Simulation summary

GGA-PBEsol gives Nb8Co3Cu intermetallic (space group C222) a density of states within about 0.4 eV of the Fermi level of 1.038 states/eV per atom. PET-MAD-S 1.6 (machine-learned potential) predicts that HfZrAg intermetallic (space group P4/mmm) has a lowest optical phonon at the zone centre (negative if imaginary) of 67.83 cm⁻¹. r²SCAN predicts that InSnO3 (indium tin oxide) (space group P-31m) has a volume of 17.2 Å³ per atom. GFN1-xTB (tight binding) predicts that Pd7In intermetallic (space group I4/mmm) (uniaxial [001] strain of -1.5%) has a volume of 15.9 Å³ per atom. GGA-PBEsol predicts that GdSbO4 (space group P2/c) has an electron effective mass of 0.40 electron masses. HSE gives CsLaSeTe (space group R3m) a density of 4.990 g/cm³, a mean distance to the nearest neighbour of 3.269 Å, a lattice constant a of 4.610 Å, a lattice constant c of 25.95 Å and a mean distance from the Cs site to its 6 nearest neighbours of 3.755 Å. r2SCAN+rVV10 gives GeSn2S3Se3 (space group R3) (remark: doubtful) a hole mass (harmonic mean over directions) of 0.593 m_e. rev-vdW-DF2 gives GeSb2SeTe3 (space group Pm) (-3% biaxial strain in the (001) plane) a volume of 29.1 Å³ per atom. MACE-MPA-0 (machine-learned potential) gives Ag2SbInSe4 (space group Ama2) a formation energy of -0.23 eV per atom. r2SCAN+D3(BJ) gives C14H22CuN4 (space group P-1) (at 1 gigapascals) a largest spin moment on one atom of 0.613 μB. DFT-LDA gives monoclinic NbTe2 (space group C2/m) (uniaxial [010] strain of +1.5%) a density of states within about 0.2 eV of the Fermi level of 0.409 states/eV per atom, an energy relative to the unstrained cell of 1.651 meV/atom and a uniaxial stress, positive in tension of 1.450 GPa. r²SCAN predicts that FeCo4Pt6Zn intermetallic (space group Pmm2) has a magnetic moment of 1.10 μB per atom.